r²SCAN gives CaF2-type NiSi<sub>2</sub> an optical absorption per unit volume of a small spherical particle in water between 400 and 700 nm of 7.5 μm²/μm³ and an optical absorption per unit volume of a small spherical particle in water between 700 and 1350 nm of 9.4 μm²/μm³.
r²SCAN predicts that Ag<sub>2</sub>LaSr<sub>2</sub> [No. 127] has an optical absorption per unit volume of a small spherical particle in water between 400 and 700 nm of 33 μm²/μm³ and an optical absorption per unit volume of a small spherical particle in water between 700 and 1350 nm of 7.2 μm²/μm³.
r²SCAN gives In<sub>4</sub>Mg<sub>5</sub> [No. 193] an optical absorption per unit volume of a small spherical particle in water between 400 and 700 nm of 5.4 μm²/μm³ and an optical absorption per unit volume of a small spherical particle in water between 700 and 1350 nm of 1.2 μm²/μm³.
r²SCAN gives CuPt<sub>5</sub>Mg<sub>2</sub> [No. 139] an optical absorption per unit volume of a small spherical particle in water between 400 and 700 nm of 16 μm²/μm³ and an optical absorption per unit volume of a small spherical particle in water between 700 and 1350 nm of 4.8 μm²/μm³.
r²SCAN gives PtPdGe<sub>2</sub> [No. 31] an optical absorption per unit volume of a small spherical particle in water between 400 and 700 nm of 13 μm²/μm³ and an optical absorption per unit volume of a small spherical particle in water between 700 and 1350 nm of 5.7 μm²/μm³.
r²SCAN predicts that TaSc<sub>2</sub>B<sub>6</sub> [No. 191] has an optical absorption per unit volume of a small spherical particle in water between 400 and 700 nm of 13 μm²/μm³ and an optical absorption per unit volume of a small spherical particle in water between 700 and 1350 nm of 7.6 μm²/μm³.
r²SCAN gives SnIrY [No. 189] an optical absorption per unit volume of a small spherical particle in water between 400 and 700 nm of 11 μm²/μm³ and an optical absorption per unit volume of a small spherical particle in water between 700 and 1350 nm of 6.7 μm²/μm³.
r²SCAN gives Y2SnGe2 [Cmmm] an optical absorption per unit volume of a small spherical particle in water between 400 and 700 nm of 15 μm²/μm³ and an optical absorption per unit volume of a small spherical particle in water between 700 and 1350 nm of 5.9 μm²/μm³.
r²SCAN predicts that Ni<sub>2</sub>CaSiAs [No. 107] has an optical absorption per unit volume of a small spherical particle in water between 400 and 700 nm of 19 μm²/μm³ and an optical absorption per unit volume of a small spherical particle in water between 700 and 1350 nm of 9.3 μm²/μm³.
r²SCAN gives ordered Hf<sub>0.25</sub>Zr<sub>0.75</sub> [No. 25] an optical absorption per unit volume of a small spherical particle in water between 400 and 700 nm of 11 μm²/μm³ and an optical absorption per unit volume of a small spherical particle in water between 700 and 1350 nm of 3.8 μm²/μm³.
r²SCAN gives CaRuIrSi2 [I-4m2] an optical absorption per unit volume of a small spherical particle in water between 400 and 700 nm of 18 μm²/μm³ and an optical absorption per unit volume of a small spherical particle in water between 700 and 1350 nm of 6.7 μm²/μm³.
r²SCAN gives TiNiSi-type AlPdY an optical absorption per unit volume of a small spherical particle in water between 400 and 700 nm of 21 μm²/μm³ and an optical absorption per unit volume of a small spherical particle in water between 700 and 1350 nm of 4.9 μm²/μm³.